First-principles data

Compound; Symmetry; Functional; net magnetization [μB per atom]
Mn2Fe10CoNi; Amm2; r2SCAN; 2.44